Simulation summary

r2SCAN+rVV10 predicts that Ni adatom on free-standing 1T-phase PtSe<sub>2</sub> monolayer with a single Pt monovacancy (remark: this method missed its lab check) has a saddle-point energy for passing through, measured from the free-atom limit of -3.40 eV and a transition-state energy for passing through the sheet, relative to bulk Ni of 1.45 eV.
r²SCAN predicts that Au-for-Zr substitution in amorphous Zr<sub>61</sub>Ni<sub>39</sub> (average over sites) (remark: a learned potential made the glass) has a QTAIM charge of Au of -1.20 e, a QTAIM atomic volume of Au of 23.6 Å3, an on-site magnetic moment of Au of 0.0 μB and a separation of the gold atom from its closest neighbor of 2.63 Å.